DFT results

Task: estimate the DFT-PBEsol result for Hf4CF3 (Pm-3m) (on the lattice of Hf4CN3).
Answer: mean distance to the nearest neighbour 2.264 Å and mean distance from the F site to its 6 nearest neighbours 2.264 Å